* trirutile MgTa<sub>2</sub>O<sub>6</sub>: HSE formation energy from the elements -2.97 eV atom⁻¹
* Ca1 La1 Nb1 O6 Zn1 [Pc], nonmagnetic calculation: r²SCAN formation energy from the elements -3.03 eV atom⁻¹
* Mg1 Nd1 O6 Sr1 Ta1 [Pc]: r²SCAN formation energy from the elements -3.39 eV atom⁻¹
* Al8 Fe1 O28 Si7 [P1]: r²SCAN formation energy from the elements -3.00 eV atom⁻¹
* Ho4 S4 Te3 [C2/m]: r²SCAN+rVV10 formation energy from the elements -1.99 eV atom⁻¹
* C1 O32 Sn3 Ti12 [P1], nonmagnetic calculation: r²SCANh formation energy from the elements -2.90 eV atom⁻¹
* DyAg2In [Fm-3m]: r²SCAN formation energy from the elements -0.42 eV atom⁻¹
* yttrium manganese silicide YMnSi<sub>2</sub> [Cmcm]: r²SCAN+rVV10 formation energy from the elements -0.67 eV atom⁻¹
* silver aluminum tin selenide AgAlSnSe<sub>4</sub> [I-4]: HSE06+D3 formation energy from the elements -0.57 eV atom⁻¹
* chalcopyrite CuBSe<sub>2</sub> [I-42d]: r²SCAN formation energy from the elements -0.19 eV atom⁻¹
* iron cobalt germanide FeCo<sub>14</sub>Ge [P4/mmm]: r²SCAN formation energy from the elements 0.02 eV atom⁻¹
* niobium germanide Nb<sub>10</sub>Ge<sub>7</sub> [P-31m]: r²SCAN formation energy from the elements -0.52 eV atom⁻¹
* Y-Mg-Fe compound Y<sub>6</sub>MgFe<sub>2</sub> [Immm]: r²SCAN formation energy from the elements 0.03 eV atom⁻¹
* yttrium aluminum telluride Y<sub>7</sub>Al<sub>2</sub>Te<sub>2</sub> [Imm2]: r²SCAN formation energy from the elements -0.76 eV atom⁻¹
* Ti-W-In compound Ti<sub>2</sub>WIn [P4/mmm]: r²SCAN+rVV10 formation energy from the elements -0.23 eV atom⁻¹
* copper indium oxide Cu<sub>2</sub>InO<sub>4</sub> [C2/m]: r²SCAN formation energy from the elements -0.89 eV atom⁻¹
* lithium tin fluoride Li<sub>2</sub>SnF<sub>6</sub> [P4<sub>2</sub>/mnm]: HSE formation energy from the elements -2.85 eV atom⁻¹
* barium cadmium bromide Ba<sub>2</sub>CdBr<sub>6</sub> [P2<sub>1</sub>/c]: r²SCAN formation energy from the elements -2.05 eV atom⁻¹
* inverse perovskite LiSrH<sub>3</sub>: r²SCAN formation energy from the elements -0.61 eV atom⁻¹
* Au-Al compound Au<sub>4</sub>Al [P2<sub>1</sub>3], nonmagnetic calculation: r²SCAN formation energy from the elements -0.21 eV atom⁻¹
* tantalum selenide Ta<sub>2</sub>Se<sub>3</sub> [P2<sub>1</sub>/m], nonmagnetic calculation: r²SCAN+rVV10 formation energy from the elements -0.87 eV atom⁻¹
* barium magnesium chloride Ba<sub>2</sub>MgCl<sub>6</sub> [P2<sub>1</sub>2<sub>1</sub>2<sub>1</sub>]: r²SCAN+rVV10 formation energy from the elements -2.70 eV atom⁻¹
* CeRhAl [Pnma]: r²SCAN formation energy from the elements -0.88 eV atom⁻¹
* NdIrI [R-3m]: rev-vdW-DF2 formation energy from the elements -1.07 eV atom⁻¹
* Bi16Sn15MoO56 [P-1]: r²SCAN formation energy from the elements -1.62 eV atom⁻¹
* lithium barium tin sulfide Li<sub>2</sub>BaSnS<sub>4</sub> [I-42m]: r²SCAN formation energy from the elements -1.46 eV atom⁻¹
* Th2OsSi2 [C2/m]: r²SCAN+rVV10 formation energy from the elements -0.70 eV atom⁻¹
* tantalum cobalt germanide Ta<sub>4</sub>CoGe [P4/mcc]: r²SCAN formation energy from the elements -0.30 eV atom⁻¹
* Co3Ga2Ge2 [Immm]: r²SCAN+rVV10 formation energy from the elements -0.11 eV atom⁻¹
* Pt-Cd compound PtCd [P4/mmm]: r²SCAN formation energy from the elements -0.40 eV atom⁻¹
* CaZn31O16Se16 [C2]: r²SCANh formation energy from the elements -1.22 eV atom⁻¹
* potassium tin selenide K<sub>3</sub>SnSe<sub>3</sub> [P2<sub>1</sub>/c]: r²SCAN formation energy from the elements -1.19 eV atom⁻¹